Within r2SCAN+rVV10, Sc5P4S (I4/mmm) (under 3 GPa) is found to have a computed band gap of 0.00 eV.
SrPd2Si2 (P4/nmm) was studied in MACE-MPA-0 (machine-learned potential), where its elastic constant C44 equals 45.65 GPa, its Poisson's ratio (Hill average) equals 0.324, its longitudinal speed of sound in a polycrystal equals 4.664 km/s, its transverse speed of sound in a polycrystal equals 2.380 km/s and its elastic Debye temperature equals 298.4 K.
Within rVV10, CH6F6N3As (R-3m) (under 6 GPa) is found to have a volume of 8.1 Å³ per atom.
the magnesium lanthanum zinc antimonide Mg2LaZnSb3 (P63/mmc) was studied in DFT-PBEsol, where its mean electron mass equals 0.46 electron masses.
Within PET-OMAD-S (machine-learned potential), the lead mercury tin sulfide Pb2HgSnS4 (R-3m) (remark: without LO-TO splitting) is found to have a top optical phonon of 223 cm⁻¹.
Within r2SCAN+D3(BJ), carbon dioxide (Pnma) is found to have a lowest optical phonon at the zone centre (negative if imaginary) of 46.22 cm⁻¹.
Within rev-vdW-DF2, Sn2Ta2SSe7 (P3m1) (-1.6% biaxial strain in the (0001) plane) is found to have a computed band gap of 0.00 eV.
Ba4ZrTaRu2O12 (R-3m) ((0001) in-plane biaxial strain of +0.5%) was studied in r2SCAN+D3(BJ), where its net moment equals 0.15 μB per atom.